Calculated properties

polar orthorhombic (Pca21) ZrO2 with Al on 6.25% of the cation sites and compensating vacancies on 1.56% of the O sites, (111) film at 0% biaxial strain, one quasi-random Zr30Al2O63 cell, uniform polarization reversal with the polar and spacer layers swapping roles
functional: HSE06 on r2SCAN+rVV10 geometries
remark: not checked against measurements
polarization reversal barrier: 25.9 meV per formula unit

AlN (wurtzite, P6_3mc), (0001) layer under equibiaxial strain of +2%, domain-wall-free polarity inversion through the h-BN-like layered structure
functional: LDA
remark: not checked against measurements
polarization reversal barrier: 252.0 meV per formula unit

charge-compensated Y/Ti co-doped polar orthorhombic Hf$_{0.5}$Zr$_{0.5}$O$_{2}$ (Pca2_1) with Y on 6.25% and Ti on 3.12% of cation sites and vacancies on 1.56% of O sites, no applied stress, one quasirandom Zr$_{15}$Hf$_{14}$Y$_{2}$TiO$_{63}$ supercell, lowest-energy route found for polarity inversion of 32 f.u., path unconstrained
functional: PBEsol
remark: not checked against measurements
polarization reversal barrier: 25.2 meV per formula unit

wurtzite AlN with Sc on 25% of the cation sites, (0001) film at -1% biaxial strain, one quasi-random Al36Sc12N48 cell, uniform polarization reversal through the layered hexagonal structure
functional: LDA
remark: not checked against measurements
polarization reversal barrier: 311.1 meV per formula unit
relative energy of the reversed state (initial state = 0, dopants not redistributed): 3.6 meV per formula unit

polar Pca2₁ ZrO$_{2}$ containing Ca on 3.12% of cation sites together with compensating O-site vacancies on 1.56% of O sites, (111) thin film, -2% epitaxial strain, one Zr$_{31}$CaO$_{63}$ SQS supercell, lowest unconstrained path found for ferroelectric switching of 32 f.u.
functional: r2SCAN+rVV10
remark: not checked against measurements
polarization reversal barrier: 24.5 meV per formula unit

wurtzite Ga$_{0.75}$Sc$_{0.25}$N doped with 4.17% Gd on the cation sites, no applied stress, one quasirandom Ga$_{34}$Sc$_{12}$Gd$_{2}$N$_{48}$ supercell, lowest-energy route found for polarity inversion of 48 f.u., path unconstrained
functional: HSE06 on r2SCAN+rVV10 geometries
remark: not checked against measurements
polarization reversal barrier: 80.0 meV per formula unit

polar orthorhombic (Pca21) Hf0.5Zr0.5O2, (001) film at -1% biaxial strain, one quasi-random Hf16Zr16O64 cell, lowest unconstrained path found for polarization reversal in 32 formula units
functional: r2SCAN
remark: not checked against measurements
polarization reversal barrier: 33.3 meV per formula unit

boron- and lutetium-codoped wurtzite AlN, with 8.33% and 8.33% of cation sites occupied, respectively, zero stress, one Al$_{40}$B$_{4}$Lu$_{4}$N$_{48}$ SQS supercell, coherent switching path through the planar layered-hexagonal structure
functional: HSE06 on r2SCAN+rVV10 geometries
remark: not checked against measurements
polarization reversal barrier: 263.2 meV per formula unit

wurtzite Al$_{0.83}$Sc$_{0.17}$N doped with 2.08% La on the cation sites, no applied stress, one quasirandom Al$_{39}$Sc$_{8}$LaN$_{48}$ supercell, lowest-energy route found for polarity inversion of 48 f.u., path unconstrained
functional: HSE06 on r2SCAN+rVV10 geometries
remark: not checked against measurements
polarization reversal barrier: 68.5 meV per formula unit

charge-compensated Y/Ti co-doped polar orthorhombic ZrO$_{2}$ (Pca2_1) with Y on 12.5% and Ti on 6.25% of cation sites and vacancies on 3.12% of O sites, no applied stress, one quasirandom Zr$_{26}$Y$_{4}$Ti$_{2}$O$_{62}$ supercell, lowest-energy route found for polarity inversion of 32 f.u., path unconstrained
functional: r2SCAN+rVV10
remark: not checked against measurements; the polar phase is strongly distorted
polarization reversal barrier: 55.8 meV per formula unit

wurtzite AlN with 25% B on the cation sublattice, the B atoms filling neighboring basal planes in turn, free of stress, Al$_{36}$B$_{12}$N$_{48}$ per cell, coherent 180° polarization switching through the hexagonal layered form
functional: HSE06 on r2SCAN+rVV10 geometries
remark: not checked against measurements
polarization reversal barrier: 561.9 meV per formula unit

charge-compensated Al/Ce co-doped polar orthorhombic HfO$_{2}$ (Pca2_1) with Al on 12.5% and Ce on 6.25% of cation sites and vacancies on 3.12% of O sites, zero stress, single Hf$_{26}$Al$_{4}$Ce$_{2}$O$_{62}$ SQS, homogeneous polarization switching via Pbcm, O ions crossing the cation planes
functional: HSE06 on r2SCAN+rVV10 geometries
remark: not checked against measurements
polarization reversal barrier: 207.5 meV per formula unit